Formula  Space group  Method  Result
Gd3Bi5O12  I-43m  r2SCAN meta-GGA  average partial charge on gadolinium by Bader partitioning 2.22 e; average partial charge on bismuth by Bader partitioning 1.78 e; average partial charge on oxygen by Bader partitioning -1.29 e
NiPt6Si2  C2/m  r2SCAN meta-GGA  small-sphere absorption in water over the 400–700 nm range 17 μm²/μm³; small-sphere absorption in water over the 700–1350 nm range 3.6 μm²/μm³